First-principles data

Compound; System; Method; Remark; O 1s BE (vs. E_vac of the adsorbate-free surface, one-point calibration to experiment) [eV]; EB(O 1s) − EB(substrate O 1s) [eV]
(101) surface of α-cristobalite SiO2 with a single-silanol density of 4.9 nm⁻²; "surface O atom (bonded to Si, and to Ta of the adsorbate; 0.3 Å below the adsorbate-free surface's top heavy atom) beside the adsorbed product of the step O-TaCl4* + AlMe3 → O-TaMeCl3* + AlMe2Cl (earlier: TaCl5 binds at O-H and loses Cl as HCl), surface concentration Γ = 0.61 nm⁻²"; PBEsol ΔSCF on r²SCAN+rVV10 geometries; "its lab check passed, but had no case like this; the product may have lower forms"; 537.77; -0.18